DFT results

When Ca2Pt2Pd2P3 (I-4m2) is calculated with PET-MAD-S 1.6 (machine-learned potential), the bulk modulus B0 is 116 GPa.
We ran hybrid DFT (HSE06) on Hf replacing Zr in CaZrMn4Si4 (P4/mmm) (on 1 of 4 sublattice sites) and found that its N(E) within ~0.4 eV of EF is 0.380 states/eV per atom, its spin polarization near the Fermi level is -12.47 %, its net spin magnetic moment per cell is 54.63 μ_B and its largest local magnetic moment (spin contribution) is 3.545 μ_B.
When the (11-20) surface of Mg2SeTe (R-3m) (8.0 Å film) is calculated with SCAN, the computed electronic band gap is 1.64 eV.
When the (11-20) surface of NdTlS2 (R-3m) (4.1 Å film) is calculated with DFT (PBEsol), the magnetization M is 0.75 μB/atom.
When a neutral Cs vacancy (15-fold site) in Cs2SbSnH (P-1) (30 atoms/cell) is calculated with DFT (r2SCAN), the largest displacement magnitude among host-lattice atoms is 0.202 angstrom.
We ran hybrid DFT (HSE06) on Sn substituting for Tl in Ra2TlTaO6 (Fm-3m) (1 in 4) and found that its computed largest energy gap near the Fermi level is 3.205 eV and its computed energy gap between occupied and unoccupied states is 0.000 eV.
When a (110)-oriented ScAuZnIn surface (F-43m) (4.7 Å thin film) is calculated with DFT (r2SCAN), the surface energy γ is 0.95 J/m^2.
When Pb substituting for Al (site 2 of 4) in TiWPt2Al4 (Pmm2) (1 in 16) is calculated with DFT (r2SCAN), the lattice constant a is 3.897 angstrom, the b-axis length is 4.044 angstrom, the cell length c is 7.862 angstrom, the average nearest-neighbor distance at the 12-coordinate dopant site is 2.873 angstrom and the relative change in volume per atom is 2.206 %.
We ran DFT (PBEsol) on As replacing N in Ti3InN (Cmmm) (on 1 of 6 sublattice sites) and found that its substitution energy is 4.17 eV.
We ran DFT (PBEsol) on CaBe2P2 (P-3m1) and found that its E_f is -0.77 eV atom⁻¹.
We ran DFT (PBEsol) on a neutral native P interstitial in ScNi2P2 (P-3m1) (30 atoms/cell) and found that its N(E) within ~0.4 eV of EF is 0.590 states/eV per atom.
We ran hybrid DFT (HSE06) on the (001) surface of Cr4AlTe8 (F-43m) (11.1 Å film) and found that its largest local magnetic moment (spin contribution) is 3.439 μ_B.
We ran DFT (r2SCAN) on a (110)-oriented CoPdZn2 surface (P4/mmm) (4.1 Å thin film) and found that its mean nearest-neighbor separation is 2.469 angstrom, its slab thickness d between the centres of the outermost atoms is 2.677 angstrom and its minimum atomic pair distance r_min is 2.399 angstrom.
We ran PET-OMat-S (machine-learned potential) on a (100)-oriented WPt4Cu3 surface (I4/mmm) (9.7 Å thin film) and found that its surface energy γ is 1.98 J/m^2.
When the (110) surface of RbBaHgBi (F-43m) (8.9 Å film) is calculated with MS-PBEl, the electron affinity (EA) is 2.28 eV.
When a neutral S vacancy (site 1 of 6) in Cd4Hg3S6Se (R3m) (supercell size: 42 atoms, reference: pure elements) is calculated with r²SCAN+D3(BJ), the formation energy is 3.16 eV.
We ran r²SCAN+rVV10 on Ir replacing Ni in Pd6NiCu (P4/mmm) (on 1 of 4 sublattice sites) and found that its N(E) within ~0.4 eV of EF is 1.087 states/eV per atom, its spin polarization near the Fermi level is -33.26 %, its net spin magnetic moment per cell is 10.59 μ_B and its largest local magnetic moment (spin contribution) is 1.143 μ_B.
We ran hybrid DFT (HSE06) on Ga2S2Se (I41md) and found that its lattice constant a is 6.915 angstrom, its cell length c is 10.54 angstrom, its ρ is 3.722 g/cm³, its mean nearest-neighbor separation is 2.304 angstrom and its mean Se–neighbor distance (2 nearest neighbors) is 2.350 angstrom.
When ordered InP0.5As0.5 (P-6m2) is calculated with r²SCAN+rVV10 (remark: doubtful: it includes the strain energy of another functional's geometry), the E_f is -0.07 eV atom⁻¹.
When Ce replacing Zr in ordered Zr0.5Ti0.5Se2 (P2/m) (on 1 of 4 sublattice sites) is calculated with rVV10, the substitution energy is -0.26 eV.
When a (311)-oriented fluorite-type PtSn2 surface (7.8 Å thin film) is calculated with DFT (r2SCAN), the mean nearest-neighbor separation is 2.688 angstrom, the slab thickness d between the centres of the outermost atoms is 6.563 angstrom and the minimum atomic pair distance r_min is 2.623 angstrom.
We ran WC on a neutral Ag-on-Sr antisite (next to 3 Ag) in Sr7Pd2Ag2 (Imm2) (33 atoms/cell) and found that its N(E) within ~0.4 eV of EF is 0.541 states/eV per atom.
When Ni3GeSe4 (I-42m) is calculated with hybrid DFT (HSE06), the N(E) within ~0.2 eV of EF is 0.522 states/eV per atom.
When Y replacing In (6-fold site) in Ni2In3 (P-3m1) (on 1 of 18 sublattice sites) is calculated with DFT (r2SCAN), the N(E) within ~0.4 eV of EF is 0.339 states/eV per atom.